1. AgCu9 [C2/m, #12], (010) surface, film 5.4 angstroms in thickness: GGA-PBEsol work function 4.70 eV
2. RhNi3Se8 [P-3m1], sheet, 2 layers: HSE06+D3(BJ) work function 5.53 eV
3. GdVO3 [Pnma], (001) surface, 7.9 Å film: r2SCAN+SOC (remark: not the ground state) work function 3.25 eV
4. Co7Nb2, (001) thin film, thickness ≈ 12 Å: WC work function 4.63 eV
5. Al2CrMn [P4mm, #99], (110) surface, film 6.1 angstroms in thickness: GGA-PBEsol work function 4.63 eV
6. Rh4Pt5Zn [P4/mmm], (101) surface, 5.4 Å film: BEEF-vdW work function 5.33 eV
7. Mn2SSe2 [R-3m, #166], 2D sheet, thickness of 2 layers: HSEsol (remark: doubtful: this k-mesh is coarse for a metal) work function 5.91 eV
8. Al5Cu [Pmmm, #47], (110) surface, film 9.0 angstroms in thickness: DFT-LDA work function 4.04 eV
9. CaLa2Mg [P4/mmm, #123], (110) surface, film 14.1 angstroms in thickness: GGA-PBEsol work function 2.93 eV
10. BCoCr [Fmmm, #69], (110) surface, film 5.3 angstroms in thickness: r²SCAN (remark: doubtful) work function 4.04 eV
11. PdPt2Ti2 [P4/mbm, #127], (100) surface, film 3.6 angstroms in thickness: r2SCAN+SOC work function 4.58 eV
12. CrTa5 [Cmmm, #65], (010) surface, film 13.6 angstroms in thickness: BEEF-vdW work function 4.93 eV
13. Ba5As2 [C2/c], (001) surface, 8.6 Å film: GGA-PBEsol work function 2.49 eV
14. Ir3Zn2 [R-3m, #166], (10-11) surface, film 7.1 angstroms in thickness: HSE work function 4.80 eV
15. PtCoGe [P3m1], (11-20) surface, 6.1 Å film: BEEF-vdW work function 4.94 eV
16. MoN3Ta2 [P-62m, #189], (10-10) surface, film 13.4 angstroms in thickness: r²SCAN work function 4.69 eV
17. BiF2Sr2 [I4/mmm, #139], (101) surface, film 11.6 angstroms in thickness: GGA-PBEsol work function 1.96 eV
18. Ga2PdPtZr2 [P-6m2, #187], (11-20) surface, film 4.5 angstroms in thickness: r²SCAN work function 4.42 eV
19. AuSn2Sb [R3m], (11-20) surface, 6.2 Å film: r2SCAN+rVV10 work function 4.40 eV
20. In2Pd2Sc [P-3m1, #164], (0001) surface, film 16.4 angstroms in thickness: GGA-PBEsol work function 4.06 eV
21. Mg2LaAs2 [P-3m1], (11-20) surface, 10.9 Å film: DFT-LDA work function 3.24 eV
22. Cu2S4V, As incorporated on the S sublattice in a sheet, 1 out of 16: GGA-PBEsol (remark: doubtful) work function 5.79 eV
23. Ti3Pt2PdZn2Al [Amm2], (010) surface, 6.4 Å film: DFT-LDA work function 4.06 eV
24. Tm [Fm-3m, #225], (001) surface, film 7.5 angstroms in thickness: GGA-PBEsol work function 2.71 eV; vs lab value: Tm (hcp, P63/mmc): work function = 3.12 eV (thermionic)